crystal & symmetry & system & expt. & method & remark & result \\
\hline
MnV3Al2B4 & Cm & - & - & r2SCAN & - & DOS near E$_F$ (about ±0.4 eV) 0.666 states/eV per atom; energy of mixing ΔE$_{mix}$ (reference states: Mn$_2$AlB$_2$ and V$_2$AlB$_2$, both in space group Cmmm) 22.66 meV/atom \\
TiSn2SiO8 & P3m1 & - & - & r2SCAN & - & heat of formation -2.20 eV/atom \\
W$_3$MoGe$_2$Si$_6$ & #44 & substitutional zinc on the silicon site (ZnSi) (next to 2 Ge, 3 Si and 5 W), doped with 16.7% zinc & - & r2SCAN & - & DOS near E$_F$ (about ±0.4 eV) 0.314 states/eV per atom \\
Pb4Te3Se & Pm-3m & - & - & LDA & doubtful: the gap is so narrow that the bands may be crossed or inverted & calculated energy band gap 0.11 eV \\
K2ClBr & R-3m & (11-20) surface, 9.2 Å film & - & PBE+D4 & doubtful: it includes the strain energy of another functional's geometry & surface formation energy 0.28 J m⁻² \\
monoclinic In$_2$Ge$_2$O$_7$ & - & (110) slab, 10.6 Å thin film & bulk In2Ge2O7 (C2/m): band gap = 4.43 eV & HSE06@PBE & - & calculated direct band gap 3.338 eV \\
HgZn3S4 & P3m1 & neutral Hg-on-Zn antisite (site 1 of 6), 48-atom cell, from the pure elements & - & PBEsol & - & energy of formation 1.31 eV \\
Zr$_3$Ti$_3$V$_2$C$_4$N$_4$ & #10 & - & - & MACE-MPA-0 (machine-learned potential) & - & heat of formation -1.18 eV/atom \\
Zr$_3$SnGeC$_3$ & #160 & - & - & PBE & - & cell volume per atom 17.9 Å³ per atom \\
Li$_2$TaNbO$_6$ & #148 & - & - & HSE06@PBE & - & calculated direct band gap 4.847 eV \\
Mg$_3$Al$_3$Cd & #8 & - & - & LDA & - & crystallographic density D$_x$ 3.378 g cm⁻³; mean nearest-neighbour (NN) spacing 2.906 Å; a-axis length 9.644 Å; b 2.981 Å; lattice parameter c 9.133 Å; β (conventional cell) 94.46 degrees \\
FeSi-type RuSi & - & - & a = 4.7 Å (cubic, T^4) & r2SCAN & - & a-axis length 4.710 Å \\